Computed values

According to r2SCAN, Ru4TlSb9Te3 (R3) has a ΔH_f of -0.29 eV atom⁻¹. At the r2SCAN level, tetragonal ordered Li3Sn0.5Ge0.5 (P4/mmm, No. 123) shows a mean atomic volume of 16.4 Å³/atom. At the r2SCAN level, orthorhombic TlBa3In2O3 (Pmma, No. 51) shows a magnetization M of 0.00 Bohr magnetons per atom. At the r2SCAN level, TlSn2TeSe2 (Imm2) shows a magnetization M of 0.00 Bohr magnetons per atom. According to HSE06, monoclinic BeSi6C6 (C2/m, No. 12) (no spin) has a mean atomic volume of 10.7 Å³/atom. At the r2SCAN level, VMoH4 (P4/mmm) shows a ΔH_f of -0.12 eV atom⁻¹. At the r2SCAN level, TiSb (P63/mmc) shows a shear modulus G of 47 GPa and an elastic modulus of 119 GPa. At the PBEsol level, a (10-10)-oriented surface of hexagonal CrTc2C2 (P63/mmc, No. 194) (no spin) shows an E_vac − E_F of 4.92 eV. At the PBEsol level, rhombohedral CrB2 (R-3m, No. 166) shows a square-wire resistivity ρ (w = 8 nm, T = 300 K) of 12.9 μΩ·cm. According to r2SCAN+rVV10, trigonal NaLuMg2Cd4Te8 (P-3m1, No. 164) has a shear modulus G of 14 GPa and an elastic modulus of 37 GPa. According to r2SCAN, BiZrO4 (P-1) has a highest principal lattice thermal conductivity (LTC) at 300 K from an r2SCAN phonon BTE calculation of 2.51 W m-1 K-1. At the r2SCAN level, tetragonal Ag2Au3 (P4/m, No. 83) shows a magnetization M of 0.00 Bohr magnetons per atom. At the r2SCAN level, trigonal BaCd2P2 (P-3m1, No. 164) shows a DOS effective mass of electrons m_de of 0.37 mₑ, a hole density-of-states effective mass of 0.83 mₑ, a closest approach in energy of the next band to the lowest conduction band in the vicinity of the CBM of 0.03 eV, a m*_e along the lightest axis of 0.13 mₑ, an electron effective mass in the heaviest direction of 3.97 mₑ and an energy separation between the CBM and the opposite-spin conduction band edge of 0.00 eV. According to r2SCAN, a (10-11)-oriented surface of trigonal LiRh3Ge6 (P-3m1, No. 164) has an E_surf of 0.72 J/m2. According to a model fitted to full electron-phonon transport (PBEsol, on bands fitted to HSE06's, with spin-orbit coupling), hexagonal SrZnOTe (P63mc, No. 186) (carriers: holes) has an optimal orientation-averaged p-type S²σ from a model fitted to full e-ph matrix elements of 3.9 μW/(cm K²). According to vdW-DF-cx, Ge2Se3 (R-3m) has a magnetization M of 0.00 Bohr magnetons per atom.